Computed values

1. dissociation of adsorbed N2H4 into NH2NH* and H* on Ir(211) bearing 1.6 hexafluoroacetylacetonate per nm², 1.82 nm² cell, hfac: hexafluoroacetylacetonate: harmonic transition-state theory on r2SCAN+rVV10//rev-vdW-DF2 (remark: the same calculation in rev-vdW-DF2 missed its lab check on clean surfaces' barriers) log10 of the forward rate coefficient in s⁻¹ at 200 °C 3.3, log10 of the forward rate coefficient in s⁻¹ at 300 °C 5.0, log10 of the forward rate coefficient in s⁻¹ at 400 °C 6.1, log10 of the reverse rate constant in s⁻¹ at 300 °C, per site at unit coverages 3.7
2. *RuOF4 → *RuOF3 + *F on Ru(0001) predosed with fluorine to 11.8 atoms nm⁻², 1.02 nm² cell: harmonic transition-state theory on RPBE//rev-vdW-DF2 (remark: may be too fast, as any rise to the separated fragments isn't counted; the reactant is unbound in this method, so this means little) log10 of the forward rate coefficient in s⁻¹ at 200 °C -26.6, log10 of the forward rate coefficient in s⁻¹ at 300 °C -20.2, log10 of the forward rate coefficient in s⁻¹ at 400 °C -15.8
3. the reaction Si3H8* + Cl* → SiH3SiH2SiH2* + HCl* on Si-terminated PtSi(011) (axes b < a < c) precovered with 6.3 Cl per nm², 1.58 nm² cell: harmonic transition-state theory on r2SCAN+rVV10//rev-vdW-DF2 (remark: the same calculation in rev-vdW-DF2 missed its lab check on clean surfaces' barriers; the layer rearranges into a higher form than its reference, and a lower one may exist) common logarithm of the rate constant of the forward reaction in s⁻¹ per site, at 200 °C and unit coverages -5.2, common logarithm of the rate constant of the forward reaction in s⁻¹ per site, at 300 °C and unit coverages -2.3, common logarithm of the rate constant of the forward reaction in s⁻¹ per site, at 400 °C and unit coverages -0.3
4. reaction Mo(CH2CHCH2)Cp(CO)* → Mo(CH2CHCH2)(CO)* + (Cp)* on Mo(111): harmonic transition-state theory on optB88-vdW//rev-vdW-DF2 (remark: the same calculation in rev-vdW-DF2 missed its lab check on barriers; an adsorbate's ring lies on the surface, and has nearly left its metal; DFT didn't follow the whole path) log10 of the forward rate coefficient in s⁻¹ at 200 °C 9.7, log10 of the forward rate coefficient in s⁻¹ at 300 °C 10.4, log10 of the forward rate coefficient in s⁻¹ at 400 °C 10.9
5. reaction Ni(EtCp)2* + H* → Ni(EtCp)* + EtCpH* on Ni(111), EtCpH: 1-ethylcyclopentadiene: harmonic transition-state theory on optB88-vdW//rev-vdW-DF2 (remark: the same calculation in rev-vdW-DF2 missed its lab check on barriers; the path may rise further; only an estimate, as no saddle converged) common logarithm of the rate constant of the forward reaction in s⁻¹ per site, at 200 °C and unit coverages 8.9, common logarithm of the rate constant of the forward reaction in s⁻¹ per site, at 300 °C and unit coverages 9.6, common logarithm of the rate constant of the forward reaction in s⁻¹ per site, at 400 °C and unit coverages 10.1, log10 of the reverse rate constant in s⁻¹ at 300 °C, per site at unit coverages 0.6
6. SiBrCH3* decomposition to CH3* and SiBr* over the Si-terminated (210) facet of HfSi (lattice parameters ordered b < c < a): harmonic transition-state theory on r2SCAN+rVV10//rev-vdW-DF2 (remark: the same calculation in rev-vdW-DF2 missed its lab check on barriers) log10 of the forward rate coefficient in s⁻¹ at 200 °C -1.9, log10 of the forward rate coefficient in s⁻¹ at 300 °C 0.7, log10 of the forward rate coefficient in s⁻¹ at 400 °C 2.5, log10 of the reverse rate constant in s⁻¹ at 300 °C, per site at unit coverages 8.5
7. dissociation of adsorbed CH3CH2OH into CH3CHOH* and H* on Rh(111) bearing 1.3 hexafluoroacetylacetonate per nm², 1.57 nm² cell, hfac: hexafluoroacetylacetonate: harmonic transition-state theory on optB88-vdW//rev-vdW-DF2 (remark: the same calculation in rev-vdW-DF2 missed its lab check on clean surfaces' barriers) log10 of the forward rate coefficient in s⁻¹ at 200 °C 4.4, log10 of the forward rate coefficient in s⁻¹ at 300 °C 5.9, log10 of the forward rate coefficient in s⁻¹ at 400 °C 6.9, log10 of the reverse rate constant in s⁻¹ at 300 °C, per site at unit coverages 6.1
8. SiHCH3(ads) → CH3(ads) + SiH(ads) on mixed-terminated (Si/Ti) Ti5Si3(0001): harmonic transition-state theory on optB88-vdW//rev-vdW-DF2 (remark: the same calculation in rev-vdW-DF2 missed its lab check on barriers; the program warned about an electronic state; the barrier may be too low, as DFT didn't follow the whole path) log10 of the forward rate coefficient in s⁻¹ at 200 °C 3.3, log10 of the forward rate coefficient in s⁻¹ at 300 °C 5.2, log10 of the forward rate coefficient in s⁻¹ at 400 °C 6.5, log10 of the reverse rate constant in s⁻¹ at 300 °C, per site at unit coverages 1.0
9. reaction Sc(cyclo[CCHCHCHCH])(Me-amd)(Cp)* → Sc(Me-amd)(Cp)* + cyclo[CCHCHCHCH]* on Al/Sc-terminated Al3Sc(111), Me-amd: N,N'-dimethylacetamidinate: harmonic transition-state theory on rev-vdW-DF2 (remark: this method missed its lab check on barriers; an adsorbate's ring lies on the surface, and has nearly left its metal) log10 of the forward rate coefficient in s⁻¹ at 200 °C 6.8, log10 of the forward rate coefficient in s⁻¹ at 300 °C 7.8, log10 of the forward rate coefficient in s⁻¹ at 400 °C 8.4
10. reaction MoH2Cp2* → MoHCp2* + H* on Si-terminated tetragonal MoSi2(112) precovered with 3.6 N(CH3)2 per nm², 1.65 nm² cell: harmonic transition-state theory on rev-vdW-DF2 (remark: this method missed its lab check on clean surfaces' barriers; may be too fast, as any rise to the separated fragments isn't counted) log10 of the forward rate coefficient in s⁻¹ at 200 °C 5.4, log10 of the forward rate coefficient in s⁻¹ at 300 °C 6.7, log10 of the forward rate coefficient in s⁻¹ at 400 °C 7.6
11. the reaction CoCl2* → CoCl* + Cl* on Si-terminated CoSi2(111) precovered with 16.1 Si per nm², 1.12 nm² cell: harmonic transition-state theory on r2SCAN+rVV10//rev-vdW-DF2 (remark: the same calculation in rev-vdW-DF2 missed its lab check on clean surfaces' barriers; it may split as it lands) log10 of the forward rate coefficient in s⁻¹ at 200 °C 3.0, log10 of the forward rate coefficient in s⁻¹ at 300 °C 4.7, log10 of the forward rate coefficient in s⁻¹ at 400 °C 5.9
12. Al(CH3)3Br(ads) → Al(CH3)3(ads) + Br(ads) on Al3Ta(110) (Al termination, C precoverage 8.6 nm⁻²), 1.4 nm² cell: harmonic transition-state theory on r2SCAN+rVV10//rev-vdW-DF2 (remark: the same calculation in rev-vdW-DF2 missed its lab check on clean surfaces' barriers; the surface itself rearranges; the layer rearranges into a lower form than its reference; the layer has a lower arrangement that the search missed; counts from the reactant's rearranged layer; may include a further rebuilding of the surface) log10 of the forward rate coefficient in s⁻¹ at 200 °C 5.8, log10 of the forward rate coefficient in s⁻¹ at 300 °C 7.2, log10 of the forward rate coefficient in s⁻¹ at 400 °C 8.2
13. dissociation of adsorbed Ni(CH2CHCH2)2 into adsorbed Ni(CH2CHCH2) and CH2CHCH2 on the Al/Ni-terminated NiAl(110) surface bearing 10.7 H atoms per nm², 0.94 nm² cell: harmonic transition-state theory on RPBE//rev-vdW-DF2 (remark: the layer rearranges into a higher form than its reference, and a lower one may exist; may be too fast, as any rise to the separated fragments isn't counted; the reactant is unbound in this method, so this means little) log10 of the forward rate coefficient in s⁻¹ at 200 °C 13.0, log10 of the forward rate coefficient in s⁻¹ at 300 °C 13.1, log10 of the forward rate coefficient in s⁻¹ at 400 °C 13.1
14. reaction Ni(iPr-amd)2* → Ni(CH3CH(CH3)NC(CH2)NCH(CH3)CH3)(iPr-amd)* + H* on Ni/Si-terminated NiSi(111) precovered with 2.6 H per nm², 1.54 nm² cell, iPr-amd: N,N'-diisopropylacetamidinate: harmonic transition-state theory on rev-vdW-DF2 (remark: this method missed its lab check on clean surfaces' barriers; the layer rearranges into a higher form than its reference, and a lower one may exist; the barrier may be far too high, as the path may not begin at the reactant's lowest pose; may be too fast, as any rise to the separated fragments isn't counted) log10 of the forward rate coefficient in s⁻¹ at 200 °C -3.4, log10 of the forward rate coefficient in s⁻¹ at 300 °C -0.6, log10 of the forward rate coefficient in s⁻¹ at 400 °C 1.4
15. HCO* dissociating to CO* + H* on Al/Cu-terminated η2-CuAl(001) (b < c < a): harmonic transition-state theory on rev-vdW-DF2 (remark: this method missed its lab check on barriers) log10 of the forward rate coefficient in s⁻¹ at 200 °C 6.1, log10 of the forward rate coefficient in s⁻¹ at 300 °C 7.5, log10 of the forward rate coefficient in s⁻¹ at 400 °C 8.5, log10 of the reverse rate constant in s⁻¹ at 300 °C, per site at unit coverages 11.5
16. CH3CHCH2* → CH3CHCH* + H* on the Al-terminated D0₂₃ ZrAl3(110) surface: harmonic transition-state theory on optB88-vdW//rev-vdW-DF2 (remark: the same calculation in rev-vdW-DF2 missed its lab check on barriers) log10 of the forward rate coefficient in s⁻¹ at 200 °C 0.8, log10 of the forward rate coefficient in s⁻¹ at 300 °C 3.0, log10 of the forward rate coefficient in s⁻¹ at 400 °C 4.5, log10 of the reverse rate constant in s⁻¹ at 300 °C, per site at unit coverages 2.8, log₁₀ of the surface reaction probability per collision from the gas phase at 300 °C -5.9